Crystal & Space group & Theory & Net moment [μB/atom] \\
\hline
SnBa$_3$S & Pnma, No. 62 & HSEsol & 0.0 \\